With r²SCAN, Reuss's bound at 300 K, we obtain for half-Heusler ZrIrSb a r2SCAN-calculated K_Reuss at 300 K of 158 GPa.

With r²SCAN+rVV10, we obtain for tetragonal LaPS₄ [I4₁/acd] (remark: without LO-TO splitting) a highest optical phonon frequency at Γ of 589 cm-1.

Calculations on hexagonal dinickel phosphide [P6̄2m] with PBEsol, Reuss's bound at 300 K yield a bulk modulus in the Reuss approximation at 300 K calculated with the PBEsol functional of 204 GPa.

Calculations on cubic Ta₂ReTc [Fm3̄m] with r2SCAN yield a formation energy per atom of -0.55 eV per atom.

Calculations on tetragonal Sr₂H₂IBr [P4mm] with HSE06 yield a theoretical min. direct gap of 4.52 eV and a theoretical electronic band gap E_g with SOC included of 4.34 eV.

Calculations on orthorhombic gallium oxychloride [Pca2₁] with r²SCAN+D4 yield a mass density of 3.40 g/cm³ and an E_compound − E_competing phases of 1 meV atom⁻¹.

Calculations on half-Heusler LiCdAs [F-43m] with HSE06 yield a theoretical min. direct gap of 0.69 eV.

Calculations on Hf3Zr3PdBi2 [P-62m] (pair: Hf Zr) with PET-MAD, in a cluster expansion on structures that the potential relaxed and DFT didn't (remark: or higher) yield a T for full site disorder (MLIP-based CE) of 4000 K.

Calculations on tetragonal manganese(II) chloride [P4₂/mnm] with r²SCAN+rVV10 yield a theoretical min. direct gap of 3.02 eV.

Calculations on monoclinic silica [P2₁] with r²SCAN+rVV10 yield a total (electronic + ionic) dielectric constant of 3.6. When SiO2 (amorphous, fused silica) is measured, the static permittivity is 3.78.

Calculations on Sc2OS [R-3m] with r2SCAN yield a formation energy per atom of -2.51 eV per atom.

With r2SCAN, we obtain for tetragonal Al₉Si [P4/m] a volume per atom of 15.7 Å³/atom.